First-principles data

1. COOH* dissociation to COH* + O* at the (110) surface of molybdenum: rev-vdW-DF2 length of the breaking O-C bond in the transition state 1.67 Å, ν_imag of the transition state (magnitude, slab frozen) 371 cm^-1, transition-state net Bader charge of the adsorbate -1.27 e, ZPE correction to the forward barrier -0.07 eV
2. CO2(ads) → CO(ads) + O(ads) on Rh(111) with a preadsorbed CO density of 6.0 nm⁻², 1.01 nm² cell: rev-vdW-DF2 length of the breaking O-C bond in the transition state 1.80 Å, ν_imag of the transition state (magnitude, slab frozen) 423 cm^-1, transition-state net Bader charge of the adsorbate -0.63 e, ZPE correction to the forward barrier -0.07 eV
3. CFO* dissociation to CF* + O* at the (211) surface of iridium: rev-vdW-DF2 length of the breaking O-C bond in the transition state 2.07 Å, ν_imag of the transition state (magnitude, slab frozen) 383 cm^-1, transition-state net Bader charge of the adsorbate -0.84 e, ZPE correction to the forward barrier -0.05 eV
4. HCOOH* dissociation to CHOH* + O* at the (0001) surface of ruthenium: rev-vdW-DF2 length of the breaking O-C bond in the transition state 1.77 Å, ν_imag of the transition state (magnitude, slab frozen) 294 cm^-1, transition-state net Bader charge of the adsorbate -0.64 e, ZPE correction to the forward barrier -0.04 eV